{"formula": "amorphous InGaZnO4", "case": "Zn atom (bonded to 4 O; 3.92 Å from the defect) at an O vacancy holding one H (charge -1; as H on metal; the missing O was bonded to 1 In, 1 Ga and 1 Zn; nearest metals Zn at 2.0 Å, In at 2.1 Å, Ga at 2.2 Å, Ga at 2.6 Å and Ga at 2.9 Å)", "xc": "LAK on r²SCAN geometries", "remark": "such values missed their lab check; a learned potential made the glass; it may ionize in a larger cell; metals trap two of the electrons, and in HSE06 such forms are almost never as stable as charge +1", "⁶⁷Zn quadrupolar coupling constant C_Q [MHz]": -20.5}